Formula  Symmetry  System  Functional  Electronic DOS in a window of about ±0.4 eV centered on the Fermi energy [states/eV per atom]
hexagonal MgNiP  P63/mmc  boron-on-phosphorus substitution, 1 in 8  rev-vdW-DF2  0.439